First-principles data

Task: estimate the GGA-PBE result for NbMo₂CrN₄ (P2/m).
Answer: shortest Cr nearest-neighbour distance 2.101 Å and longest Cr–neighbour distance in the first coordination sphere 2.117 Å